Computed values

crystal, symmetry, theory, result
Cs2RbPtO2, Pnnm, r2SCAN+rVV10, magnitude of C_Q(Rb) 42.3 MHz; Rb NQR frequency ν_NQR (highest line) 21.7 MHz; principal component of the electric field gradient at the oxygen site -8.45 ×10²¹ V/m²; η_Q(O) 0.02; magnitude of C_Q(O) 5.23 MHz; O NQR frequency ν_NQR (highest line) 1.57 MHz
Zr5Si2Bi, #140, r2SCAN, Zr 4d contribution to N(E_F) in states per eV per Zr atom 1.05; Si 3p contribution to N(E_F) in states per eV per Si atom 0.14; Bi 6s contribution to N(E_F) in states per eV per Bi atom 0.009; Bi 6p contribution to N(E_F) in states per eV per Bi atom 0.074
Rh3PdAl4, P4/mmm, r2SCAN, ⟨V_Bader⟩(Rh) 21.7 Å3; ⟨V_Bader⟩(Pd) 21.0 Å3; ⟨V_Bader⟩(Al) 5.4 Å3
CuUO4, P21/c, r2SCAN, elastic constant C44 61.4 GPa; elastic constant C55 32.4 GPa; elastic constant C66 108 GPa; elastic constant C15 14.4 GPa; elastic constant C25 -20.9 GPa; elastic constant C35 0.0 GPa